Computed values

When HCOOH(ads) → HCOO(ads) + H(ads) on Me-amd-precovered (2.4 nm⁻²) Ru(10-15) (1.69 nm² cell, Me-amd: N,N'-dimethylacetamidinate) is calculated with r2SCAN+rVV10//rev-vdW-DF2 (remark: the same calculation in rev-vdW-DF2 missed its lab check on clean surfaces' barriers; the clean surface's cell may differ in width), the ΔETS relative to the clean surface (gas-phase reference for both) is 0.30 eV.